Computed values

Task: estimate the r2SCAN+rVV10 result for the band of the O-H stretch of weakly hydrogen-bonded OH bonded to Si (one mode per cell) at the reacting site before the step O-SiMe3* + GaMe3 → O-GaMe2* + SiMe4 (earlier: SiMe3(NMe2) binds at O-H and loses NMe2 as HNMe2) on α-cristobalite SiO2(101) surface with 4.9 single silanol groups per nm² (simulation cell of 1.6 nm²) (remark: such values missed their lab check in r2SCAN+rVV10).
Answer: ω_harm 3760 1/cm and ω_harm (D in place of H) 2739 1/cm